Within PBE+D3(BJ), CdI2-type hafnium diselenide (+1.5% isotropic strain within the (0001) plane) (remark: doubtful) is found to have a hole mass (harmonic mean over directions) of 0.412 m_e.
Within GGA-PBE, K2TaNbO6 (P4/mmm) (+3.6% shear strain between [001] and [100]) (remark: doubtful) is found to have a hole mass (harmonic mean over directions) of 1.494 m_e.
orthorhombic ordered Hf₀.₅Zr₀.₂₅Ti₀.₂₅O₂ (C222, orthorhombic) (under biaxial strain of +1.5% in the (001) plane, other dimensions fixed) was studied in r²SCAN (remark: doubtful), where its hole mass (harmonic mean over directions) equals 3.218 m_e.
Within PBE+D3(BJ), trigonal Sc₂S₂Se (P3̄m1, trigonal) is found to have a hole mass (harmonic mean over directions) of 1.172 m_e, a shear modulus (Hill average) of 4.91 GPa, a Young's modulus (Hill average) of 13.91 GPa, an elastic constant C11 of 52.64 GPa and an elastic constant C12 of 29.05 GPa.
tetragonal Sr₂SbTaO₆ (I4/m, tetragonal) was studied in GGA-PBE, where its hole mass (harmonic mean over directions) equals 0.377 m_e.
Within GGA-PBEsol, SnSi7C8 (Pm) is found to have a hole mass (harmonic mean over directions) of 0.661 m_e, a shear modulus (Hill average) of 163.6 GPa, a Young's modulus (Hill average) of 388.9 GPa, a Poisson's ratio (Hill average) of 0.188 and a Vickers hardness (empirical estimate) of 24.71 GPa.
Al2SbAs (P-4m2) was studied in r²SCAN, where its hole mass (harmonic mean over directions) equals 0.224 m_e, its shear modulus (Hill average) equals 37.83 GPa, its Young's modulus (Hill average) equals 94.93 GPa, its elastic constant C11 equals 122.1 GPa and its elastic constant C12 equals 24.51 GPa.
Within GGA-PBEsol, monoclinic HfPtS₄ (P2/m, monoclinic) (+1.6% isotropic strain within the (001) plane) is found to have a hole mass (harmonic mean over directions) of 0.561 m_e.
Within GGA-PBE, monoclinic Pb₃HgS₃Se (Pm, monoclinic) is found to have a hole mass (harmonic mean over directions) of 0.302 m_e.
Within r²SCAN, rhombohedral PbBi₂TiO₆ (R3, rhombohedral) (+2% isotropic strain within the (0001) plane) is found to have a hole mass (harmonic mean over directions) of 0.828 m_e, an energy relative to the unstrained cell of 8.064 meV/atom and a mean in-plane stress, positive in tension of 4.491 GPa.
Within LDA, rutile stannic oxide (+0.75% isotropic strain within the (110) plane) is found to have a hole mass (harmonic mean over directions) of 1.393 m_e, an energy relative to the unstrained cell of 2.193 meV/atom and a mean in-plane stress, positive in tension of 3.767 GPa.
Within GGA-PBEsol, orthorhombic YSc₂Ga₂N₅ (Imm2, orthorhombic) (cell parameters taken from YSc₂In₂N₅) is found to have a hole mass (harmonic mean over directions) of 0.484 m_e.
cubic NaLaZr₂O₆ (Fm3̄m, cubic) was studied in TPSS (remark: doubtful), where its hole mass (harmonic mean over directions) equals 1.466 m_e.
tetragonal Sr₂PbSnO₆ (I4/m, tetragonal) (under 6 GPa) was studied in PBE+D3, where its hole mass (harmonic mean over directions) equals 1.533 m_e.
Within GGA-PBEsol, lutetium hafnate pyrochlore (remark: doubtful) is found to have a hole mass (harmonic mean over directions) of 0.750 m_e.
Within SCAN, tetragonal strontium aluminum tantalate (Sr₂AlTaO₆) (P4/mmm, tetragonal) is found to have a hole mass (harmonic mean over directions) of 1.262 m_e.
AlNbO4 (P-4m2) (on the lattice of ScNbO4) was studied in GGA-PBE, where its hole mass (harmonic mean over directions) equals 1.014 m_e.
Within LDA, monoclinic Hf₂ZrS₆ (C2/m, monoclinic) (-0.5% isotropic strain within the (001) plane) is found to have a hole mass (harmonic mean over directions) of 0.595 m_e.
orthorhombic Sr₃CaHF₇ (Amm2, orthorhombic) was studied in revPBE+D3(BJ) (remark: doubtful), where its hole mass (harmonic mean over directions) equals 5.646 m_e.
GaBN2 (P-6m2) was studied in vdW-DF-cx, where its hole mass (harmonic mean over directions) equals 0.546 m_e.
rhombohedral ScBi₂FeO₆ (R3, rhombohedral) was studied in GGA-PBEsol, where its hole mass (harmonic mean over directions) equals 3.092 m_e and its largest spin moment on one atom equals 3.938 μB.
Within GGA-PBEsol, Ba2ZrTiO6 (I4mm) (on the lattice of Pb2ZrTiO6) (remark: doubtful) is found to have a hole mass (harmonic mean over directions) of 1.208 m_e.
RbBe2BO3F2 (R32) (-1% uniaxial strain along [0001]) was studied in LDA, where its hole mass (harmonic mean over directions) equals 2.538 m_e.
Within r2SCAN+D3(BJ), Sb4SeTe5 (P1) (remark: doubtful: the gap is so narrow that the bands may be inverted) is found to have a hole mass (harmonic mean over directions) of 0.106 m_e.
rhombohedral CdBe₄S₃Se₂ (R3m, rhombohedral) was studied in r2SCAN+D4, where its hole mass (harmonic mean over directions) equals 0.689 m_e.
rock salt silver(I) chloride (Fm3̄m, cubic) (-1.5% axial strain in the [110] direction) was studied in PBEsol+D3 (remark: doubtful), where its hole mass (harmonic mean over directions) equals 0.617 m_e.
trigonal ordered In₀.₂₅Ga₀.₇₅Se (P3m1, trigonal) was studied in PBE+D3(BJ), where its hole mass (harmonic mean over directions) equals 0.169 m_e.
Within GLLB-SC, cubic ordered AlSb₀.₇₅P₀.₂₅ (P4̄3m, cubic) (+1% axial strain in the [111] direction) is found to have a hole mass (harmonic mean over directions) of 0.243 m_e.
Within vdW-DF-cx, Na2KS3 (Amm2) (+2.25% uniaxial strain along [100], other dimensions held) is found to have a hole mass (harmonic mean over directions) of 1.422 m_e.
cubic perovskite PbSnO3 (Pm-3m) was studied in GGA-PBEsol (remark: doubtful), where its hole mass (harmonic mean over directions) equals 1.424 m_e.
orthorhombic Cu₃NbSe₂S₂ (Cmm2, orthorhombic) (under biaxial strain of +1% in the (001) plane, other dimensions fixed) was studied in LDA, where its hole mass (harmonic mean over directions) equals 0.655 m_e.
Al7As4Sb3 (R3m) (-0.5% biaxial strain in the (0001) plane) was studied in LDA, where its hole mass (harmonic mean over directions) equals 0.290 m_e, its energy relative to the unstrained cell equals 0.554 meV/atom and its mean in-plane stress, positive in tension equals -0.722 GPa.